Simulation summary

Formula & Symmetry & System & Functional & Remark & Result \\
\hline
monoclinic ZrO2 & P21/c & Ga on Zr's site next to Ti on Zr's site, charge 0, spin 1/2, about C1 symmetry, nucleus: O with 3 Zr at 2.05 to 2.15 Å, 2.66 Å from the atom with the most spin & HSE06 & a lower, rearranged state exists & isotropic part of the ¹⁷O hyperfine tensor -3.71 MHz; A_dip(¹⁷O) (A∥ = A_iso + 2A_dip) -4.19 MHz; ¹⁷O NQCC -0.89 MHz; asymmetry parameter η 0.21; site spin magnetisation (Voronoi-cell integration) 0.021 electrons; s contribution to the site's PAW-sphere spin magnetisation 0.001 electrons \\
alpha-Al2O3 & - & complex formed by a Ga substitutional on Al and a Mg substitutional on Al, charge +2, spin 3/2, about C1 symmetry, nucleus: O with 4 Al at 1.87 to 2.02 Å, 4.59 Å from the atom with the most spin & r²SCAN on HSE06 geometries & in a test radical the isotropic part was over 25% off the all-electron value & isotropic part of the ¹⁷O hyperfine tensor -8.39 MHz; A_dip(¹⁷O) (A∥ = A_iso + 2A_dip) -8.41 MHz \\
monoclinic HfO2 & P21/c, #14 & complex formed by a Mg substitutional on Hf and a Ti substitutional on Hf, charge -1, spin 1/2, about C1 symmetry, nucleus: O with 3 Hf at 2.03 to 2.16 Å, 2.9 Å from the atom with the most spin & HSE06 & this charge is never the stable one & isotropic part of the ¹⁷O hyperfine tensor -4.15 MHz; A_dip(¹⁷O) (A∥ = A_iso + 2A_dip) -4.59 MHz; ¹⁷O NQCC -0.97 MHz; asymmetry parameter η 0.60; site spin magnetisation (Voronoi-cell integration) 0.025 electrons; s contribution to the site's PAW-sphere spin magnetisation 0.001 electrons \\
HfSiO4 & I41/amd & Al on Si's site next to a vacancy of O, charge 0, spin 1/2, about Cs symmetry, nucleus: O with 1 Si at 1.65 Å and 2 Hf at 2.15 to 2.24 Å, 3.85 Å from the atom with the most spin & HSE06 & - & isotropic part of the ¹⁷O hyperfine tensor -13.5 MHz; A_dip(¹⁷O) (A∥ = A_iso + 2A_dip) -2.16 MHz; site spin magnetisation (Voronoi-cell integration) 0.052 electrons; s contribution to the site's PAW-sphere spin magnetisation 0.001 electrons; p-orbital spin population in the atom's PAW sphere 0.006 electrons \\
MgO & Fm-3m, #225 & complex formed by a F substitutional on O and a Sc substitutional on Mg, charge +1, spin 1/2, about C2v symmetry, nucleus: O with 5 Mg at 2.10 to 2.17 Å and 1 Sc at 2.12 Å, 2.12 Å from the atom with the most spin, mean of 2 alike & HSE06 & - & isotropic part of the ¹⁷O hyperfine tensor 1.69 MHz; A_dip(¹⁷O) (A∥ = A_iso + 2A_dip) -0.53 MHz; ¹⁷O NQCC 0.86 MHz; asymmetry parameter η 0.56; site spin magnetisation (Voronoi-cell integration) 0.002 electrons; p-orbital spin population in the atom's PAW sphere -0.006 electrons \\
β-Ga2O3 & C2/m, #12 & complex formed by a Ca substitutional on Ga and a F substitutional on O, charge +1, spin 1/2, on the O site with 3 Ga at a mean 1.91 Å and the Ga site with 6 O at a mean 2.00 Å, about C1 symmetry, nucleus: O with 3 Ga at 1.86 to 1.95 Å, 2.78 Å from the atom with the most spin & DD-PBE0 on HSE06 geometries & - & isotropic part of the ¹⁷O hyperfine tensor -7.21 MHz; A_dip(¹⁷O) (A∥ = A_iso + 2A_dip) -6.63 MHz; ¹⁷O NQCC 6.72 MHz; site spin magnetisation (Voronoi-cell integration) 0.035 electrons \\
hexagonal La2O3 & - & complex formed by a Ge substitutional on La and a Ge substitutional on La, charge +1, spin 1/2, about C1 symmetry, nucleus: O with 1 Ge at 1.79 Å and 2 La at 2.44 to 2.45 Å, 2.74 Å from the atom with the most spin & PBEsol on HSE06 geometries & this charge is never the stable one & isotropic part of the ¹⁷O hyperfine tensor -38.4 MHz; A_dip(¹⁷O) (A∥ = A_iso + 2A_dip) -6.96 MHz; ¹⁷O NQCC -4.19 MHz; site spin magnetisation (Voronoi-cell integration) 0.059 electrons \\
α-quartz SiO2 & P3221 & Hf on Si's site next to S on O's site, charge +1, spin 1/2, about C1 symmetry, nucleus: O with 1 Si at 1.61 Å and 1 Hf at 1.89 Å, 2.9 Å from the atom with the most spin & PBEsol on HSE06 geometries & - & isotropic part of the ¹⁷O hyperfine tensor -2.82 MHz; A_dip(¹⁷O) (A∥ = A_iso + 2A_dip) -3.60 MHz; ¹⁷O NQCC -2.61 MHz; site spin magnetisation (Voronoi-cell integration) 0.023 electrons \\
InGaZnO4 & P2/m, #10 & Co substitutional on Ga, Ga and Zn ordered in rows, charge -1, spin 3/2, about Cs symmetry, nucleus: O with 1 Ga at 1.85 Å, 2 Zn at 1.95 to 2.19 Å and 1 Co at 2.02 Å, 2.02 Å from the atom with the most spin, mean of 2 alike & r²SCAN on HSE06 geometries & in a test radical the isotropic part was over 25% off the all-electron value & isotropic part of the ¹⁷O hyperfine tensor -15.5 MHz; A_dip(¹⁷O) (A∥ = A_iso + 2A_dip) -2.50 MHz \\
anatase TiO2 & I41/amd & vanadium (V, which isn't a vacancy) on Ti's site, charge 0, spin 1/2, about Cs symmetry, nucleus: O with 1 V at 1.77 Å and 2 Ti at 2.05 to 2.07 Å, 1.77 Å from the atom with the most spin & r²SCAN on HSE06 geometries & in a test radical the isotropic part was over 25% off the all-electron value & isotropic part of the ¹⁷O hyperfine tensor 9.43 MHz; A_dip(¹⁷O) (A∥ = A_iso + 2A_dip) 1.78 MHz \\
HfZrO4 & Pc & La on Hf's site next to a vacancy of O, polar orthorhombic phase, Hf and Zr in alternate (001) planes, charge -2, spin 1/2, on the O site with 2 Hf and 1 Zr at a mean 2.11 Å, about C1 symmetry, nucleus: O with 2 Hf at 2.12 to 2.23 Å and 2 Zr at 2.17 to 2.19 Å, 2.19 Å from the atom with the most spin & r²SCAN on HSE06 geometries & in a test radical the isotropic part was over 25% off the all-electron value & isotropic part of the ¹⁷O hyperfine tensor -8.60 MHz; A_dip(¹⁷O) (A∥ = A_iso + 2A_dip) -4.41 MHz \\